Calculated properties

DD-PBE0 on HSE06 geometries gives an As_Al center in wurtzite AlN (charge +1, spin 1/2, about Cs symmetry, nucleus: Al with 4 N at 1.88 to 1.90 Å, 4.68 Å from the atom with the most spin, mean of 2 alike) (remark: this charge is never the stable one) a ²⁷Al quadrupolar coupling constant of 1.94 MHz and a local spin population from Voronoi analysis of 0.002 electrons.
r²SCAN on HSE06 geometries gives the (H_i–Si_Al) defect complex in α-Al2O3 (charge -1, spin 1/2, about C3 symmetry, nucleus: Al with 6 O at 1.78 to 1.99 Å, 3.94 Å from the atom with the most spin, mean of 3 alike) a ²⁷Al quadrupolar coupling constant of -5.72 MHz and a local spin population from Voronoi analysis of 0.002 electrons.